reaction PtO(OH)2(g) + e⁻ → Pt(OH)2⁺(g) + O(g) + 2e⁻ / r2SCAN-D4//ωB97X-D3(BJ) (remark: not checked against measurements; a ground state's spin is unsure) / thermochemical onset at 0 K 12.90 eV